HSE06 predicts that a N–vacancy defect pair (N_P–V_P) in GaP (most stable configuration of each charge state) (remark: not checked against measurements) has a minimum principal component of the elastic dipole tensor, charge state -1, Fermi level at the valence band maximum (positive for expansion) of -28.6 eV, an elastic dipole P_mid (intermediate eigenvalue, positive for outward expansion of the crystal), charge -1, EF = VBM of -27.2 eV and a largest elastic dipole eigenvalue at charge -1, Fermi energy at the valence-band maximum (positive if the lattice expands) of -11.8 eV.
HSEsol gives Mg on the Ga site in β-Ga2O3 (most stable configuration of each charge state) (remark: not checked against measurements) a minimum principal component of the elastic dipole tensor, charge state -1, Fermi level at the valence band maximum (positive for expansion) of 3.4 eV, an elastic dipole P_mid (intermediate eigenvalue, positive for outward expansion of the crystal), charge -1, EF = VBM of 3.6 eV and a largest elastic dipole eigenvalue at charge -1, Fermi energy at the valence-band maximum (positive if the lattice expands) of 3.8 eV.
DD-r²SCAN predicts that interstitial Si in β-Si3N4 (space group P63/m) (in its lowest form at each charge) (remark: not checked against measurements) has a minimum principal component of the elastic dipole tensor, charge state +2, Fermi level at the valence band maximum (positive for expansion) of -1.0 eV, an elastic dipole P_mid (intermediate eigenvalue, positive for outward expansion of the crystal), charge +2, EF = VBM of 10.0 eV and a largest elastic dipole eigenvalue at charge +2, Fermi energy at the valence-band maximum (positive if the lattice expands) of 12.2 eV.
HSE06 gives a Pd interstitial defect in monoclinic ZrO2 (space group P2_1/c) (in the energetically most favorable arrangement on its migration route) (remark: not checked against measurements) a P_min (q = 0), lowest principal value of the elastic dipole tensor Pij (P > 0 for expansion) of 7.6 eV, a middle principal value of the elastic dipole tensor Pij at q = 0 (positive = expands the crystal) of 11.4 eV and an elastic dipole tensor, max. principal value (q = 0, > 0 for expansion) of 16.6 eV.
HSE06 gives an As–O defect pair (As_Ga–O_As) in GaAs (most stable configuration of each charge state) a minimum principal component of the elastic dipole tensor, charge state -1, Fermi level at the valence band maximum (positive for expansion) of -14.5 eV, an elastic dipole P_mid (intermediate eigenvalue, positive for outward expansion of the crystal), charge -1, EF = VBM of -6.6 eV and a largest elastic dipole eigenvalue at charge -1, Fermi energy at the valence-band maximum (positive if the lattice expands) of 2.3 eV.
HSE06 gives interstitial F in bixbyite In2O3 (space group Ia-3) (in its lowest form at each charge) (remark: not checked against measurements) a minimum principal component of the elastic dipole tensor, charge state -1, Fermi level at the valence band maximum (positive for expansion) of 4.5 eV, an elastic dipole P_mid (intermediate eigenvalue, positive for outward expansion of the crystal), charge -1, EF = VBM of 8.7 eV and a largest elastic dipole eigenvalue at charge -1, Fermi energy at the valence-band maximum (positive if the lattice expands) of 8.7 eV.
HSE06 gives vanadium (V, which isn't a vacancy) on Ti's site in anatase TiO2 (space group I41/amd) (in its lowest form at each charge) (remark: the supercell may bias an open shell's anisotropy; not checked against measurements) a P_min (q = 0), lowest principal value of the elastic dipole tensor Pij (P > 0 for expansion) of -3.0 eV, a middle principal value of the elastic dipole tensor Pij at q = 0 (positive = expands the crystal) of -1.2 eV and an elastic dipole tensor, max. principal value (q = 0, > 0 for expansion) of 0.5 eV.
r²SCAN predicts that a B–Cu defect pair (B_Si–Cu_i) in Si (most stable configuration of each charge state) has a P_min (q = 0), lowest principal value of the elastic dipole tensor Pij (P > 0 for expansion) of -7.3 eV, a middle principal value of the elastic dipole tensor Pij at q = 0 (positive = expands the crystal) of -6.1 eV and an elastic dipole tensor, max. principal value (q = 0, > 0 for expansion) of -6.1 eV.
HSE06 predicts that P on the Ge site in α-quartz GeO2 (most stable configuration of each charge state) (remark: not checked against measurements) has a minimum principal component of the elastic dipole tensor, charge state +1, Fermi level at the valence band maximum (positive for expansion) of -4.2 eV, an elastic dipole P_mid (intermediate eigenvalue, positive for outward expansion of the crystal), charge +1, EF = VBM of -2.7 eV and a largest elastic dipole eigenvalue at charge +1, Fermi energy at the valence-band maximum (positive if the lattice expands) of -1.7 eV.
r²SCAN predicts that Si on the Al site in rhombohedral LaAlO3 (space group R-3c) (most stable configuration of each charge state) (remark: rough, as the host's stress is far from linear; not checked against measurements) has a minimum principal component of the elastic dipole tensor, charge state +1, Fermi level at the valence band maximum (positive for expansion) of -5.8 eV, an elastic dipole P_mid (intermediate eigenvalue, positive for outward expansion of the crystal), charge +1, EF = VBM of -5.8 eV and a largest elastic dipole eigenvalue at charge +1, Fermi energy at the valence-band maximum (positive if the lattice expands) of -5.0 eV.
HSE06 gives C on Al's site next to F on O's site in α-Al2O3 (space group R-3c) (in its lowest form at each charge) (remark: not checked against measurements) a minimum principal component of the elastic dipole tensor, charge state +2, Fermi level at the valence band maximum (positive for expansion) of -5.4 eV, an elastic dipole P_mid (intermediate eigenvalue, positive for outward expansion of the crystal), charge +2, EF = VBM of -3.9 eV and a largest elastic dipole eigenvalue at charge +2, Fermi energy at the valence-band maximum (positive if the lattice expands) of 23.1 eV.
DD-r²SCAN gives B on Si's site next to interstitial H in HfSiO4 (space group I41/amd) (in its lowest form at each charge) (remark: not checked against measurements) a P_min (q = 0), lowest principal value of the elastic dipole tensor Pij (P > 0 for expansion) of -10.1 eV, a middle principal value of the elastic dipole tensor Pij at q = 0 (positive = expands the crystal) of -6.4 eV and an elastic dipole tensor, max. principal value (q = 0, > 0 for expansion) of 3.7 eV.
r²SCAN predicts that a Cu–Li defect pair (Cu_Zn–Li_i) in ZnO (most stable configuration of each charge state) (remark: not checked against measurements) has a P_min (q = 0), lowest principal value of the elastic dipole tensor Pij (P > 0 for expansion) of 6.2 eV, a middle principal value of the elastic dipole tensor Pij at q = 0 (positive = expands the crystal) of 6.4 eV and an elastic dipole tensor, max. principal value (q = 0, > 0 for expansion) of 10.1 eV.
r²SCAN predicts that a B–B defect pair (B_C–B_Si) in 4H-SiC (space group P6_3mc) (most stable configuration of each charge state) (remark: not checked against measurements) has a P_min (q = 0), lowest principal value of the elastic dipole tensor Pij (P > 0 for expansion) of -1.9 eV, a middle principal value of the elastic dipole tensor Pij at q = 0 (positive = expands the crystal) of 0.6 eV and an elastic dipole tensor, max. principal value (q = 0, > 0 for expansion) of 1.2 eV.
PBEsol predicts that a Ru interstitial defect in HfO2 (space group Pca2_1) (in the energetically most favorable arrangement on its migration route) (remark: a rival form or path lies close; not checked against measurements) has a minimum principal component of the elastic dipole tensor, charge state +2, Fermi level at the valence band maximum (positive for expansion) of 19.0 eV, an elastic dipole P_mid (intermediate eigenvalue, positive for outward expansion of the crystal), charge +2, EF = VBM of 22.3 eV and a largest elastic dipole eigenvalue at charge +2, Fermi energy at the valence-band maximum (positive if the lattice expands) of 36.6 eV.
r²SCAN gives antisite Ga on the N sublattice in GaN (most stable configuration of each charge state) (remark: not checked against measurements) a minimum principal component of the elastic dipole tensor, charge state -1, Fermi level at the valence band maximum (positive for expansion) of 17.9 eV, an elastic dipole P_mid (intermediate eigenvalue, positive for outward expansion of the crystal), charge -1, EF = VBM of 24.9 eV and a largest elastic dipole eigenvalue at charge -1, Fermi energy at the valence-band maximum (positive if the lattice expands) of 29.4 eV.